Calculated properties

| crystal | space group | system | functional | remark | result |
|---|---|---|---|---|---|
| Ba2SrTi3O9 | Cmmm | at 5 GPa | DFT (PBEsol) | doubtful | hole effective mass m_h* harmonically averaged over directions 1.110 m_e |
| ZnSiO3 | #12 | -0.75% [010] uniaxial strain | GLLB-SC | doubtful | hole effective mass m_h* harmonically averaged over directions 1.150 m_e |
| ScInAl4N6 | Cm | - | PW91 | doubtful | hole effective mass m_h* harmonically averaged over directions 1.219 m_e |
| In2Al5BN8 | #156 | - | DFT (PBE) | - | hole effective mass m_h* harmonically averaged over directions 0.745 m_e |
| ordered ZrS0.5Se1.5 | #156 | - | rev-vdW-DF2 | doubtful: the gap is so narrow that the bands may be inverted | hole effective mass m_h* harmonically averaged over directions 0.249 m_e |
| Cd4SSeTe2 | #6 | - | PW91 | doubtful: the gap is so narrow that the bands may be inverted | hole effective mass m_h* harmonically averaged over directions 0.460 m_e |
| BaHgGeSe4 | #40 | +3.6% shear deformation between [001] and [010] | DFT (r2SCAN) | - | hole effective mass m_h* harmonically averaged over directions 0.781 m_e; strain-induced change in total energy 2.575 meV/atom; shear stress τ 0.742 GPa |
| rock-salt CsF | #225 | - | DFT (LDA) | - | hole effective mass m_h* harmonically averaged over directions 1.558 m_e |
| CdSn5S6 | #6 | +0.75% equibiaxial strain in (010) | rVV10 | - | hole effective mass m_h* harmonically averaged over directions 0.449 m_e; strain-induced change in total energy 0.493 meV/atom; avg. in-plane stress (+ = tension) 0.407 GPa |
| YSbI6 | #146 | - | vdW-DF-cx | - | hole effective mass m_h* harmonically averaged over directions 1.270 m_e |
| ordered InSe0.5S0.5 | - | two-dimensional (2D) nanosheet, +4% in-plane uniaxial strain perpendicular to the shortest lattice vector, other dimensions fixed | DFT (LDA) | doubtful | hole effective mass m_h* harmonically averaged over directions 2.754 m_e |
| LaYAl2O6 | #164 | same cell size and shape as LaScAl2O6 | DFT (PBE) | - | hole effective mass m_h* harmonically averaged over directions 1.730 m_e |
| half-Heusler TaFeSb | - | - | DFT (PBEsol) | - | hole effective mass m_h* harmonically averaged over directions 0.927 m_e; arithmetic mean of the Voigt and Reuss shear moduli 95.72 GPa; Hill-averaged Young's modulus 246.4 GPa; elastic tensor component C11 356.9 GPa; elastic tensor component C12 111.1 GPa |
| SrCaTi2O6 | #121 | -4.5% equibiaxial strain in (001) | optB88-vdW | - | hole effective mass m_h* harmonically averaged over directions 0.864 m_e; strain-induced change in total energy 49.77 meV/atom; avg. in-plane stress (+ = tension) -15.82 GPa |
| LaCuSTe | #14 | +1.5% biaxial strain parallel to (010), zero out-of-plane strain | DFT (PBEsol) | - | hole effective mass m_h* harmonically averaged over directions 0.312 m_e; strain-induced change in total energy 4.379 meV/atom; avg. in-plane stress (+ = tension) 2.112 GPa |
| Ba3Ti2O7 | Fmm2 | -1% biaxial strain in the (001) plane | DFT (PBE) | doubtful | hole effective mass m_h* harmonically averaged over directions 1.380 m_e |